| Crystal | Symmetry | System | Method | Cell volume per atom [Å^3/atom] |
|---|---|---|---|---|
| Mg2Ti(CN2)N2 | Pm, No. 6 | non-spin-polarized | r2SCAN+rVV10 | 10.1 |
| MgZn2O3 | I4/mmm | - | r²SCAN | 9.6 |